DFT results

[transition-state theory on rev-vdW-DF2//r²SCAN+rVV10] Cu (111), bare, HfCl4 adsorbed on a full inhibitor layer of hexanethiol (bound by HexSH → C6H13S* + ½ H2; 6.1 per nm²), less one molecule per cell,, 1.48 nm² cell, gas at 10 Pa (remark: not checked against measurements; with estimated vibrations): log10 of the equilibrium fractional coverage by the intact molecule, ignoring reactions (250 °C) = -9.3
[transition-state theory on r²SCAN+rVV10] Ru (0001), bare, butyl(dimethylamino)dimethylsilane adsorbed, 1.01 nm² cell, gas at 10 Pa (remark: crowded by its periodic images): log10 of the equilibrium fractional coverage by the intact molecule, ignoring reactions (250 °C) = 0.0
[transition-state theory on HSE06-D3(BJ)//r²SCAN+rVV10] amorphous HfO2 with 6.7 OH per nm², (cyclopentadienyl)tris(dimethylamido)hafnium adsorbed on a full inhibitor layer of ethanol (bound by EtOH + OH* → C2H5O* + H2O; 5.9 per nm²), less one molecule per cell,, 1.19 nm² cell, gas at 10 Pa (remark: not checked against measurements; one patch of a glass that a learned potential made; with estimated vibrations): log10 of the equilibrium fractional coverage by the intact molecule, ignoring reactions (250 °C) = -6.4
[transition-state theory on rev-vdW-DF2//r²SCAN+rVV10] OH-terminated amorphous SiO₂ (4.1 OH nm⁻²), methoxo(methyl)bis(methylcyclopentadienyl)hafnium adsorbed, 1.45 nm² cell, gas at 10 Pa (remark: not checked against measurements; one patch of a glass that a learned potential made; the reference surface relaxed to a lower form; the slab has a lower form): log10 of the equilibrium fractional coverage by the intact molecule, ignoring reactions (250 °C) = -2.8
[transition-state theory on HSE06-D3(BJ)//r²SCAN+rVV10] amorphous Al2O3 with 7.2 OH per nm², (dimethylamino)dimethyl(3,3,3-trifluoropropyl)silane adsorbed, 1.11 nm² cell, gas at 10 Pa (remark: not checked against measurements; one patch of a glass that a learned potential made; the slab has a lower form): log10 of the equilibrium fractional coverage by the intact molecule, ignoring reactions (250 °C) = -5.4
[transition-state theory on rev-vdW-DF2//r²SCAN+rVV10] Mo (110), bare, tricarbonyl(cycloheptatriene)molybdenum adsorbed on a full inhibitor layer of ethanol (bound by EtOH → C2H5O* + ½ H2; 5.9 per nm²), less one molecule per cell,, 1.54 nm² cell, gas at 10 Pa (remark: not checked against measurements; it binds more strongly between the inhibitors; the reference layer relaxed to a lower form; with estimated vibrations): log10 of the equilibrium fractional coverage by the intact molecule, ignoring reactions (250 °C) = -10.1
[transition-state theory on optB88-vdW//r²SCAN+rVV10] W (110), bare, bis(ethylbenzene)molybdenum adsorbed on a full inhibitor layer of acetylacetone (enol) (bound by Hacac → C5H7O2* + ½ H2; 2.7 per nm²), 1.48 nm² cell, gas at 10 Pa (remark: not checked against measurements; with estimated vibrations): log10 of the equilibrium fractional coverage by the intact molecule, ignoring reactions (250 °C) = -6.4
[transition-state theory on rev-vdW-DF2//r²SCAN+rVV10] amorphous Si₃N₄ with surface densities of 4.3 NH₂ and 4.3 NH per nm², tetrakis(dimethylamido)molybdenum adsorbed on a full inhibitor layer of acetic acid (bound by AcOH + NH2* → C2H3O2* + NH3; 4.3 per nm²), 1.16 nm² cell, gas at 10 Pa (remark: not checked against measurements; one patch of a glass that a learned potential made; the slab has a lower form; with estimated vibrations): log10 of the equilibrium fractional coverage by the intact molecule, ignoring reactions (250 °C) = -9.8